{"formula": "LiMgIrSn", "sg": "F-43m", "xc": "HISS", "remark": "without LO-TO splitting", "maximum zone-center phonon frequency (no LO-TO splitting) [cm⁻¹]": 377}
{"formula": "orthorhombic Al₃BPAsSb₂", "sg": "Amm2, No. 38", "xc": "PET-OMAD-S (machine-learned potential)", "remark": "doubtful: the cell is unstable against strain in DFT", "Debye temperature from elastic constants [K]": 328.1}
{"formula": "Ru2CuAl", "sg": "Pmmm", "xc": "r²SCAN", "DOS within ~0.2 eV of E_F [states/eV per atom]": 1.308, "mean Fermi speed [10⁵ m/s]": 3.399}
{"formula": "tetragonal AgGa₃As₂Se₂", "sg": "P4̄m2, No. 115", "case": "+2.4% biaxial strain in the (110) plane", "xc": "GGA-PBEsol", "wavenumber of the lowest-lying optical phonon at the Brillouin zone centre (negative if imaginary) [cm⁻¹]": 34.95}